DFT results

formula, case, functional, "r(B-Si), bond formed, in the product geometry [Å]", "r(H-Si), bond formed, in the product geometry [Å]"
"stepped Si(001)-(2×1) with rebonded SB steps, H-terminated except at the reaction site", "reaction BH3(g) → BH2* + H* (dissociative adsorption) at the two atoms of the upper terrace's last dimer (bare Si and bare Si), periodic surface cell, 4.73 nm²", r2SCAN+rVV10, 1.95, 1.50